Simulation summary

amorphous HfO₂ with 6.7 OH/nm², reaction O-H* + Hf(NMe2)4 → O-Hf(NMe2)3* + HNMe2 (Hf(NMe2)4 = tetrakis(dimethylamido)hafnium) at a full inhibitor layer of 1,2,4-triazole (bound by triazole + OH* → C2H2N3* + H2O; 4.2 per nm²), lateral cell area: 1.19 nm²
functional: optB88-vdW//r2SCAN+rVV10
remark: not checked against measurements; a surface atom is drawn up, over an unknown barrier; one patch of a glass that a learned potential made
ΔE, separated reactants → adsorbed products: -0.60 eV
reaction energy from the separated reactants to the separated products: -0.27 eV

adsorbate-free GaN(101̄0) with one Al incorporated in the top layer at the closest like site not bonded to the reaction center, reaction NH3(g) → NH2* + H* (dissociative adsorption; NH2 goes to the Ga atom and H to the N atom) at two bonded surface atoms (bare Ga and bare N), 1.32 nm² slab cell
functional: rev-vdW-DF2//r2SCAN+rVV10
remark: not checked against measurements
ΔE_rxn from the separated reactants to the product: -1.94 eV

adsorbed HI + adsorbed Cl → adsorbed HCl + adsorbed I over Ru(0001)
functional: r2SCAN+rVV10//rev-vdW-DF2
remark: not checked against measurements
energy change of the surface reaction, each species adsorbed on its own: -0.46 eV

Si(111) terminated with one F per outermost Si atom, etch step (*Si)2SiF2 + F2(g) → (*Si)SiF3 + *SiF (F2 breaking the Si-Si back bond; once the site has reacted with 1 F2), lateral cell area of 1.15 nm²
functional: r2SCAN+rVV10
remark: not checked against measurements; an adsorbed atom ends beneath the surface; an adsorbed atom starts beneath the surface
lowest reaction energy found among the sites, separated reactants to product: -7.60 eV

the reaction MoO2F2* → MoOF2* + O* on Mo(111)
functional: optB88-vdW//rev-vdW-DF2
remark: this method puts whole depositions too far uphill
energy change of the surface reaction, each species adsorbed on its own: -0.02 eV

step in which adsorbed CH₃CH(C)NCHCNCCH₂ and adsorbed O react to give adsorbed CH₃CH(C)NCHCNCCH and adsorbed OH on Ni(111)
functional: r2SCAN+rVV10//rev-vdW-DF2
remark: not checked against measurements
energy change of the surface reaction, each species adsorbed on its own: -0.07 eV

dissociation of adsorbed SiClCH₃ into adsorbed CH₃ and SiCl on the Si-terminated (112) surface of tetragonal MoSi₂
functional: optB88-vdW//rev-vdW-DF2
remark: not checked against measurements; the surface itself rearranges
energy change of the surface reaction, each species adsorbed on its own: -0.02 eV

reaction RhO(cod)* → Rh(cod)* + O* on Rh(211), cod: 1,5-cyclooctadiene
functional: optB88-vdW//rev-vdW-DF2
remark: this method puts whole depositions too far uphill
energy change of the surface reaction, each species adsorbed on its own: -0.38 eV

the reaction Al(CH3CH(CH2)CH3)2(EtCp)* → Al(CH3CH(CH2)CH3)(EtCp)* + CH3CH(CH2)CH3* on Al/Ni-terminated NiAl(110)
functional: RPBE//rev-vdW-DF2
remark: this method puts whole depositions too far uphill
energy change of the surface reaction, each species adsorbed on its own: -0.38 eV

Si₀.₅Ge₀.₅(100)-(2×1) surface, each dimer atom capped by one F, etch step F(g) → F (on its neighbour Ge), with none of the surface's bonds parted (the first reaction of F• near the Ge-Ge back bond of (*Ge)GeF3; once the site has reacted with 2 F2), lateral cell area of 1.22 nm²
functional: rev-vdW-DF2//r2SCAN+rVV10
remark: not checked against measurements; its electronic state is in doubt; one random arrangement of the alloy; the product is barely a minimum
ΔE from the separated reactants to the product: -3.22 eV

amorphous SiO2 with 4.1 OH per nm², reaction O-[C3H9Si]* + Ru(EtCp)2 → O-Ru(EtCp)* + [C3H9Si]EtCp (Ru(EtCp)2 = bis(ethylcyclopentadienyl)ruthenium) at a full inhibitor layer of hexamethyldisilazane (bound by SiMe3(NHSiMe3) + H* → SiC3H9* + SiC3H11N; 2.8 per nm²), less one molecule per cell,, 1.45 nm² cell
functional: optB88-vdW//r2SCAN+rVV10
remark: not checked against measurements; one patch of a glass that a learned potential made; the separated products may be too high; the slab has a lower form
reaction energy from the separated reactants to the separated products: 3.32 eV

elementary step HCOO* + * → CO₂* + H* on Ir(211)
functional: rev-vdW-DF2
remark: not checked against measurements
energy change of the surface reaction, each species adsorbed on its own: 0.17 eV

reaction cyclo[C(CH2CH3)CH2CH2CHCH]* → EtCpH* + H* on Al/Ir-terminated IrAl(110), EtCpH: 1-ethylcyclopentadiene
functional: optB88-vdW//rev-vdW-DF2
remark: not checked against measurements
energy change of the surface reaction, each species adsorbed on its own: -0.53 eV

PtO* dissociation to Pt* and O* on the Pt(111) surface
functional: r2SCAN+rVV10//rev-vdW-DF2
remark: this method puts whole depositions too far uphill
energy change of the surface reaction, each species adsorbed on its own: -0.26 eV

hydroxylated m-ZrO₂(1̄11) with 4.5 × 10¹⁴ bridging OH/cm², reaction O-H* + Hf(MeCp)2Me2 → O-Hf(MeCp)Me2* + MeCpH (Hf(MeCp)2Me2 = dimethylbis(methylcyclopentadienyl)hafnium), lateral cell area: 1.33 nm²
functional: r2SCAN+rVV10
remark: not checked against measurements
ΔE, separated reactants → adsorbed products: -1.32 eV
reaction energy from the separated reactants to the separated products: -0.56 eV
ΔEr for non-interacting reactants going to non-interacting products, with the surface annealed: -1.07 eV
energy required to desorb the gaseous product: 0.76 eV

InN(0001)-(2×2) with N_ad atoms on an otherwise H-covered surface, reaction NH2* + H* → NH3(g) (recombinative desorption) at an adatom and the nearest rest atom (N-H and In-NH2), 1.30 nm² slab cell
functional: RPBE//r2SCAN+rVV10
remark: not checked against measurements; a structure isn't fully relaxed
ΔE_rxn (separated products): 1.91 eV
energy of desorption of the gaseous product: 0.60 eV